* interstitial H in amorphous InGaZnO4 (cooled at 270 K/ps), charge -1, as a hydroxyl whose O is bonded to Zn at 1.94 Å, Zn at 2.03 Å, In at 2.49 Å, with the next O 2.06 Å from H: r²SCAN (remark: a learned potential made the glass; this method's wavenumbers just missed their lab check) harmonic O-H stretch wavenumber 3498 cm-1, O-H bond length 0.979 Å, Bader charge of H 0.60 e